{"compound": "single C adatom on uncoated MgO(100)", "method": "r2SCAN+rVV10", "d_min(adatom–O) at the saddle point of the lowest-energy hopping path [Å]": 1.89, "adatom height at the transition state of the easiest hop, relative to the clean surface's outermost atom [Å]": 1.24, "Bader charge at the saddle point of the lowest-barrier hop [e]": -0.56, "adatom local spin magnetic moment, magnitude, by Hirshfeld analysis at the saddle of the minimum-barrier hop [μB]": 0.00}